Simulation summary

formula	symmetry	functional	result
BaPd2O3	Cmmm	r2SCAN	formation energy per atom -1.28 eV/atom
Ca6Ta7N14	P63/m	r2SCAN	hyperbolic bandwidth 0.26 eV; chroma C* 2; CIELAB L* 57; a* (CIE 1976 L*a*b*) -2; b* component in CIE L*a*b* color space 0.0; minimum plasma energy over polarizations 0.38 eV